DFT results

formula; space group; system; functional; remark; cell volume per atom [Å^3/atom]
InAl3B2P6; P3m1, no. 156; -; r²SCAN+D4; -; 18.1
ordered Ga0.75Al0.25Sb; Cm, no. 8; -; MACE-MPA-0 (machine-learned potential); -; 30.3
ordered RuAl0.25Ga0.75; Im-3m, no. 229; -; DFT (PBEsol); -; 13.3
Ti2VC2N; C2/m, no. 12; -; PET-OMAD-S (machine-learned potential); -; 9.3
LaCu2Ni3; P6/mmm, no. 191; -; r2SCAN meta-GGA; -; 14.5
RbPS3; Immm, no. 71; -; DFT (PBEsol); -; 27.1
Li5YO4; C2/m, no. 12; -; DFT (PBEsol); -; 11.1
Na2TiTeO6; R3; -0.8% biaxial strain in the (0001) plane; DFT (PBEsol); -; 12.3
CdYAsSe; R3m, no. 160; -; DFT (PBEsol); -; 30.6
Au2ZnGeTe4; I-42m, no. 121; -; vdW-DF2; -; 34.7
SnGe4; R3m; at 6 GPa; DFT-LDA; -; 22.2
Ti3Ir2CuGa2Al; Amm2, no. 38; -; HSE06 hybrid DFT; -; 14.7
Y2TiAl9; P-3m1, no. 164; -; DFT (PBEsol); -; 17.6
KBC; P-6m2, no. 187; -; HSE06 hybrid DFT; -; 11.5
LiAlI4; I-4; -; TM; -; 37.7
Mn3Pb; Fm-3m, no. 225; -; MACE-MPA-0 (machine-learned potential); not the ground state; 15.5